We ran r2SCAN meta-GGA on tetragonal KNaY₂Zr₂O₈ (P4̄2₁m, No. 113) and found that its D_calc is 4.41 g/cm^3, its formation energy with respect to competing phases is 59 meV atom⁻¹ and its energy of cohesion is 6.49 eV per atom.
When dolomite CaMg(CO3)2 (R-3) is calculated with r2SCAN meta-GGA, the D_calc is 2.88 g/cm^3, the formation energy with respect to competing phases is -6 meV atom⁻¹ and the energy of cohesion is 5.93 eV per atom. As measured, it has a density of 2.85 g/cm³ (dolomite, specific gravity).
When CrNbMo2O10 (P21/m) is calculated with r²SCAN+U, the D_calc is 4.65 g/cm^3 and the formation energy with respect to competing phases is 56 meV atom⁻¹.
We ran r2SCAN meta-GGA on rhombohedral MnScHf₃N₅ (R3m, No. 160) and found that its D_calc is 10.20 g/cm^3, its formation energy with respect to competing phases is 28 meV atom⁻¹, its energy of cohesion is 6.77 eV per atom and its Fermi-level density of states is 0.20 per eV per atom.
When orthorhombic Mo₄TlB₄ (Immm, No. 71) is calculated with r2SCAN meta-GGA, the D_calc is 9.61 g/cm^3, the formation energy with respect to competing phases is 104 meV atom⁻¹, the energy of cohesion is 5.85 eV per atom and the Fermi-level density of states is 0.37 per eV per atom.
We ran r²SCAN+U+rVV10 on orthorhombic Ni(BF₄)F (Pnma, No. 62) and found that its D_calc is 3.23 g/cm^3 and its formation energy with respect to competing phases is 49 meV atom⁻¹.
We ran r²SCAN+rVV10 on orthorhombic CaNiAl₂ (Cmcm, No. 63) and found that its D_calc is 3.45 g/cm^3, its formation energy with respect to competing phases is -10 meV atom⁻¹, its energy of cohesion is 4.15 eV per atom and its Fermi-level density of states is 0.44 per eV per atom.
We ran r²SCAN+rVV10 on monoclinic Ni₁₂GaTe₂₀Cl₃ (C2/m, No. 12) and found that its D_calc is 6.64 g/cm^3, its formation energy with respect to competing phases is 33 meV atom⁻¹, its energy of cohesion is 3.56 eV per atom and its Fermi-level density of states is 0.48 per eV per atom.